Calculated properties

| Compound | Symmetry | Case | Theory | Result |
|---|---|---|---|---|
| VTaC | P2₁/m | - | r2SCAN+SOC | density of states within about 0.2 eV of the Fermi level 0.318 states/eV per atom |
| La₃RuZn₂ | P4/mmm | -2.4% biaxial strain parallel to (001) | DFT (LDA) | density of states within about 0.2 eV of the Fermi level 1.029 states/eV per atom |
| CsCl-type LuPd | Pm3̄m | - | DFT-PBEsol | density of states within about 0.2 eV of the Fermi level 0.537 states/eV per atom; mean Fermi velocity 8.028 10⁵ m/s; shear modulus (Hill average) 41.71 GPa; Young's modulus (Hill average) 111.4 GPa; elastic constant C11 162.1 GPa; elastic constant C12 87.86 GPa |
| BaSi₂ | C2/m | - | DFT-HSE06 | density of states within about 0.2 eV of the Fermi level 0.288 states/eV per atom |
| HfNb₄ | R3̄m | - | r2SCAN+SOC | density of states within about 0.2 eV of the Fermi level 1.350 states/eV per atom |
| NiCu | Amm2 | on the lattice of RhCu | DFT-PBEsol | density of states within about 0.2 eV of the Fermi level 1.323 states/eV per atom; spin polarisation near the Fermi level -60.14 %; largest spin moment on one atom 0.403 μB; Drude plasma energy (mean over directions) 3.739 eV; resistivity times mean free path, ρλ (mean over directions) 12.24 10⁻¹⁶ Ω m² |
| MgTiAu4 | Cmmm | - | rVV10 | density of states within about 0.2 eV of the Fermi level 0.393 states/eV per atom |
| Ca₂InSn | P4/mmm | - | HSE12s | density of states within about 0.2 eV of the Fermi level 0.322 states/eV per atom |